Simulation summary

| Formula | Space group | measured | Method | Remark | E_f [eV per atom] |
|---|---|---|---|---|---|
| BiLi2NbO6 | R3 | - | DFT-PBEsol | - | -1.97 |
| Rh3Te4 | C2/m | - | MACE-MPA-0 (machine-learned potential) | - | -0.42 |
| GeN4Si2 | Pm | - | DFT-PBE | doubtful: it includes the strain energy of another functional's geometry | -0.69 |
| Hf4Ti2C3N3 | C2/m | - | DFT-PBE | doubtful: it includes the strain energy of another functional's geometry | -1.43 |
| ordered PdGe0.5Si0.5 | Pmc21 | - | DFT-PBE | - | -0.48 |
| ordered Sc0.6Al0.4N | C2/m | - | PET-MAD-S 1.6 (machine-learned potential) | - | -1.85 |
| 3R-molybdenum(IV) sulfide | R3m | MoS2 (P63/mmc): formation enthalpy = -276.01 kJ/mol (298 K) | PBE+D3(BJ) | - | -1.01 |
| Fe4Ni | C2/m | - | DFT-PBE | - | 0.01 |
| HfZrVTiO8 | Cmm2 | - | DFT-PBE | - | -2.97 |
| In3P2As | Pm | - | PET-OMat-S (machine-learned potential) | - | -0.23 |
| Ga2Al3P2As3 | Cm | - | DFT-PBEsol | - | -0.42 |
| S4SnTi | P2/m | - | vdW-DF | - | -0.96 |
| Bi3Cl12Y | Im-3m | - | PET-MAD-S 1.6 (machine-learned potential) | - | -1.44 |
| Al3InN6Sc2 | C2/m | - | DFT (LDA) | doubtful: it includes the strain energy of another functional's geometry | -1.34 |
| MoWSi4 | Cmmm | - | PET-OMat-S (machine-learned potential) | - | -0.41 |
| ordered TiSe1.5Te0.5 | P3m1 | - | rev-vdW-DF2 | doubtful: it includes the strain energy of another functional's geometry | -0.91 |
| ordered PtGe0.25Si0.75 | Pm | - | SevenNet-0 (machine-learned potential) | - | -0.64 |
| F6KTiTl | P3m1 | - | DFT-r2SCAN | - | -3.26 |
| ordered In0.5Ga0.5AlO3 | Cm | - | DFT-PBE | doubtful: it includes the strain energy of another functional's geometry | -2.23 |
| B31 nickel monosilicide | - | formation enthalpy = -20.6 kcal/mol (298 K) | vdW-DF-cx | doubtful: it includes the strain energy of another functional's geometry | -0.54 |
| ordered In0.4Sc0.6N | Immm | - | PET-OMat-S+D3(BJ) (machine-learned potential) | - | -1.20 |
| BiNa3O4 | P2/c | formation enthalpy = -288 kcal/mol (298 K) | PBE+D3 | doubtful: it includes the strain energy of another functional's geometry | -1.45 |
| Ga4AlAs5 | I-4 | - | PET-OMat-S (machine-learned potential) | - | -0.36 |
| NiPtW | Imm2 | - | DFT-PBEsol | - | -0.26 |